rutile tin(IV) oxide (P42/mnm), substitutional W on the Sn site, net spin moment: 0 μB for charge +2, 1 μB for charge +1 by HSE06 → offset ΔQ of the potential energy curve minima for charge states +2 and +1 1.91 amu^½ Å, peak atomic displacement for the +2/+1 charge-state pair 0.10 Å
cubic Cu (copper) (Fm-3m), cleavage through a sheet of Zn on Cu sites in the (111) plane, Γ_Zn = 4.52 nm⁻² (1 per 4 primitive 2D cells), cell charge q = 0, cleaved between atomic planes spaced by 2.06 Å by r²SCAN+rVV10 on r²SCAN geometries (remark: not checked against measurements) → energy per unit cross-sectional area to cleave into two relaxed surfaces 3.51 J m-2
gas-phase reaction CoCp(CO)(NH3) → CoCp(CO) + NH3 by a collision-limit estimate on ωB97M-V//PBE0-D3(BJ) (remark: not checked against measurements; a ground state's spin is unsure) → upper-limit estimate of log10(k∞ / s⁻¹) at T = 200 °C 10.7, upper-limit estimate of log10(k∞ / s⁻¹) at T = 300 °C 11.6, upper-limit estimate of log10(k∞ / s⁻¹) at T = 400 °C 12.3
reaction CHCHCHCO* + O* → CCHCHCO* + OH* on the Ru(0001) surface by harmonic transition-state theory on rev-vdW-DF2 (remark: this method missed its lab check on barriers) → log10 of the forward reaction rate per site in s⁻¹ at unit coverages and 200 °C -1.4, log10 of the forward reaction rate per site in s⁻¹ at unit coverages and 300 °C 1.2, log10 of the forward reaction rate per site in s⁻¹ at unit coverages and 400 °C 3.1, log10 of the reverse rate coefficient in s⁻¹ per surface site at 300 °C, for unit coverages of the reacting species 4.0